{"formula": "In3GaAl3Sb7", "sg": "R3m", "xc": "HSE06", "calculated band gap [eV]": 0.60}
{"formula": "BeZn3Te4 (beryllium zinc telluride)", "sg": "P3m1", "xc": "r²SCANh", "calculated band gap [eV]": 2.66}